Simulation summary

LDA gives ordered Ge0.5Si2.5N4 (Pm) (-1.6% biaxial strain in the (010) plane) a first-shell N bond distance (max.) of 1.807 Å and a lattice strain perpendicular to the (010) planes of 0.768 %.
PBEsol gives Sc2AlInN4 (Pmm2) (-2.4% biaxial strain in the (001) plane) a first-shell N bond distance (max.) of 2.338 Å and a lattice strain perpendicular to the (001) planes of 1.445 %.
PBE gives CrFeCN (P3m1) (-1.6% biaxial strain in the (0001) plane) (remark: doubtful) a first-shell N bond distance (max.) of 2.257 Å and a lattice strain perpendicular to the (0001) planes of 2.644 %.
PBEsol gives Co3Ni3Cd2N2 (Pmmm) (+4.5% uniaxial strain along [100]) a first-shell N bond distance (max.) of 1.949 Å and a strain averaged over the two transverse directions of -1.207 %.
r2SCAN gives ordered In0.75Al0.25N (Pm) (+1.5% biaxial strain in the (001) plane) a first-shell N bond distance (max.) of 2.227 Å and a lattice strain perpendicular to the (001) planes of -1.180 %.
PBEsol predicts that Ta2W2MoN5 (C2) (at 6 GPa) has a first-shell N bond distance (max.) of 2.207 Å and a ΔV/V0 of -1.509 %.
r2SCAN predicts that Sc3Y2Al3N8 (Cm) (-0.8% biaxial strain in the (010) plane) has a first-shell N bond distance (max.) of 2.382 Å and a lattice strain perpendicular to the (010) planes of 0.608 %.
PBEsol predicts that Nb2NAsO (P2/m) (at 6 GPa) has a first-shell N bond distance (max.) of 2.027 Å and a ΔV/V0 of -4.249 %.
PBE predicts that Ga2B3N3P2 (Cm) (at 10 GPa) has a first-shell N bond distance (max.) of 1.799 Å and a ΔV/V0 of -5.013 %.
LDA gives Hf2Ti3CN4 (C2/m) (+2% biaxial strain in the (100) plane) a first-shell N bond distance (max.) of 2.234 Å and a lattice strain perpendicular to the (100) planes of -0.942 %.
PBEsol gives ordered Hf0.5Ti1.5N (Amm2) (+0.5% biaxial strain in the (010) plane) a first-shell N bond distance (max.) of 2.203 Å and a lattice strain perpendicular to the (010) planes of -0.265 %.
PBEsol gives MgZnSi2N4 (Pc) (at 5 GPa) a first-shell N bond distance (max.) of 1.754 Å and a ΔV/V0 of -2.434 %.
PBEsol predicts that WMoN2 (Imm2) (+0.5% uniaxial strain along [010]) has a first-shell N bond distance (max.) of 2.181 Å and a strain averaged over the two transverse directions of -0.140 %.
PBE predicts that MnSnN2 (C2/m) (+0.8% biaxial strain in the (010) plane) has a first-shell N bond distance (max.) of 2.335 Å and a lattice strain perpendicular to the (010) planes of -0.483 %.
PBEsol gives Ti2Nb3CN4 (Immm) (-1.2% biaxial strain in the (010) plane) a first-shell N bond distance (max.) of 2.175 Å and a lattice strain perpendicular to the (010) planes of 0.413 %.
PBE gives HfZrN2 (C2/m) (+2% uniaxial strain along [100]) a first-shell N bond distance (max.) of 2.327 Å and a strain averaged over the two transverse directions of -0.563 %.
rev-vdW-DF2 predicts that AlBN2 (Amm2) (at 2 GPa) has a first-shell N bond distance (max.) of 1.703 Å and a ΔV/V0 of -4.435 %.
PBEsol predicts that SnGeSiN4 (Cm) (-1% biaxial strain in the (001) plane) has a first-shell N bond distance (max.) of 2.130 Å and a lattice strain perpendicular to the (001) planes of 0.390 %.
PBEsol predicts that YSc3AlN5 (Cm) (+0.5% biaxial strain in the (010) plane) (remark: doubtful) has a first-shell N bond distance (max.) of 2.429 Å.
PBEsol predicts that Ga2NP (Pm) (+2% biaxial strain in the (100) plane) has a first-shell N bond distance (max.) of 2.139 Å and a lattice strain perpendicular to the (100) planes of -1.248 %.
PBE predicts that Sn3GeSi2N8 (Pm) (-1.5% uniaxial strain along [010]) has a first-shell N bond distance (max.) of 2.087 Å and a strain averaged over the two transverse directions of 0.243 %.
PBE gives Nb3N5 (Cmcm) a first-shell N bond distance (max.) of 2.299 Å.
PBE gives GaAlNP (Pmm2) (-1% biaxial strain in the (010) plane) a first-shell N bond distance (max.) of 2.089 Å.
PBEsol gives ZnGa6SiN8 (Pm) (at 12 GPa) a first-shell N bond distance (max.) of 2.044 Å and a ΔV/V0 of -5.406 %.